compound	symmetry	system	functional	result
InGaAl2O6	Cm	1 + 1 superlattice	PBEsol	Ga–neighbour distance averaged over the 4 closest atoms 1.843 Å; In–neighbour distance averaged over the 4 closest atoms 2.119 Å
ordered Al$_{0.5}$Ga$_{0.5}$N	Pmn2$_1$	(2+2) SL	PBE	Ga–neighbour distance averaged over the 4 closest atoms 1.968 Å